First-principles data

With r2SCAN, we obtain for CsLiSnBr$_{5}$Cl (No. 1) a volume of 37.1 Å³ per atom. Calculations on La$_{3}$CaAu (No. 221) (on the lattice of Sr3CaAu) with HSE06 yield a computed band gap of 0.00 eV. Calculations on KLiHgS$_{2}$ (No. 119) with TASK yield a hole mass (harmonic mean over directions) of 0.711 m_e. Calculations on CoPt$_{5}$ (No. 123) with HSE06 (remark: without LO-TO splitting) yield a highest zone-center phonon frequency of 231 cm⁻¹. Calculations on InGa2BN4 (R3m) with HSE06 (remark: without LO-TO splitting) yield a highest zone-center phonon frequency of 1158 cm⁻¹. With PET-OMat-S (machine-learned potential), we obtain for NbW$_{2}$RuC$_{4}$ (No. 35) a bulk modulus of 332 GPa. Calculations on Pb$_{2}$GeSn (No. 115) with LDA yield a lowest optical phonon at the zone centre (negative if imaginary) of 21.88 cm⁻¹. With r²SCAN+rVV10, we obtain for NiAuIn (No. 74) a volume of 18.0 Å³ per atom. With PBEsol, we obtain for YInGaAlN4 (Pm) (remark: without LO-TO splitting) a highest zone-center phonon frequency of 706 cm⁻¹. With TPSSh, we obtain for Hg$_{2}$Be$_{3}$S$_{4}$Se (No. 160) a computed smallest direct gap of 0.169 eV. With WC, we obtain for ZrTiCu (No. 107) a density of states within about 0.2 eV of the Fermi level of 0.655 states/eV per atom and a mean Fermi velocity of 3.258 10⁵ m/s. With LDA, we obtain for LaNi$_{3}$Rh$_{2}$ (No. 65) a computed band gap of 0.00 eV. With AM05, we obtain for MgZn$_{5}$Te$_{6}$ (No. 156) (remark: doubtful: it includes the strain energy of another functional's geometry) a formation energy of -0.45 eV per atom. Calculations on NbAg$_{5}$ (No. 123) with MACE-MPA-0 (machine-learned potential) yield an elastic constant C44 of 41.88 GPa, a Poisson's ratio (Hill average) of 0.388, a longitudinal speed of sound in a polycrystal of 3.589 km/s, a transverse speed of sound in a polycrystal of 1.534 km/s and an elastic Debye temperature of 197.4 K. With r2SCAN, we obtain for ScNiMg (No. 189) a resistivity from phonons at 300 K (in the basal plane) of 113.1 μΩ cm, a resistivity from phonons at 300 K (along c) of 48.17 μΩ cm, an electron-phonon coupling constant λ of 0.644 and an electrons' mean free path at 300 K of 2.396 nm. With PET-OMAD-S (machine-learned potential), we obtain for LaPt3Al2 (P6/mmm) (+6.75% shear strain between [0001] and [11-20]) a lowest optical phonon at the zone centre (negative if imaginary) of -34.80 cm⁻¹. With DD-r²SCANH+SOC, we obtain for Ba4Hf3O10 (I4/mmm) (+2.25% shear strain between [100] and [001]) a computed band gap of 6.17 eV. With MACE-MPA-0 (machine-learned potential), we obtain for Y2S (P4/nmm) a formation energy of -1.31 eV per atom. With r2SCAN, we obtain for D022 VAl$_{3}$ a lowest optical phonon at the zone centre (negative if imaginary) of 228.8 cm⁻¹. Calculations on Ba2AuSb (P4/mmm) (on the lattice of Sr2AuSb) with AM05 yield a computed band gap of 0.00 eV. With SCAN+rVV10, we obtain for MgHg$_{4}$SeTe$_{4}$ (No. 44) a computed band gap of 0.00 eV. Calculations on NaScW2O8 (I-4) with r2SCAN yield a mean electron effective mass of 2.08 electron masses. With PET-OMat-S (machine-learned potential), we obtain for Ba$_{4}$P$_{2}$IBr (No. 10) a bulk modulus of 24 GPa. With BEEF-vdW, we obtain for Mg$_{2}$ScSn (No. 123) (at 6 GPa) a volume of 20.2 Å³ per atom.